DFT results

compound & symmetry & system & theory & remark & result \\
\hline
Y2AuPd3 & P4mm & +0.5% strain applied along the [100] axis & PBEsol & - & E_strain 0.087 meV per atom; stress along the uniaxial loading direction (positive for tension) 0.306 GPa \\
CH3Cl & Cmc21 & - & HSE12 & doubtful & hole effective mass mh* harmonically averaged over directions 2.146 m0 \\
Mg2SeTe & Pmc21 & ordering with Pm symmetry, 67% of pairs unlike & HSE06 & - & mean atomic volume 29.8 Å³ per atom \\
RuO4 & C2/c & at 3 GPa & GW (G0W0 from r2SCAN) & - & calculated bandgap energy 4.28 eV \\